Calculated properties

Crystal, Symmetry, Case, Method, Remark, Result
B1 magnesium oxide, -, "neutral missing magnesium atom, 54-atom cell, O-rich growth conditions", revTPSS, doubtful: it includes the strain energy of another functional's geometry, energy of formation 3.04 eV
CuPt-ordered Ga2PAs, R3m, "(11-20) surface, 8.0 Å film", WC, -, IP 5.17 eV
NiP3Si2, Imm2, -, PBEsol, -, E_form -0.30 eV/atom
CoIr3W2, R-3m, -, PBEsol, not the ground state, mean atomic volume 14.3 Å³ per atom
Mo7Ti, Cmmm, -, PBEsol, -, density of states within about 0.4 eV of the Fermi energy 0.540 states/eV per atom
CNb2S2, -, "phosphorus-for-sulfur substitution in a sheet, 12.5% P substitution", LDA, doubtful, work function 5.95 eV
Tl3AsSe2S, Cm, "(010) surface, 9.6 Å film", HSE06@PBE, -, calculated minimum direct band gap 2.006 eV
GaIn4N6Sc, C2/m, "neutral interstitial nitrogen, 24 atoms per supercell, pure elements as reference", MACE-MPA-0 (machine-learned potential), -, energy of formation 2.06 eV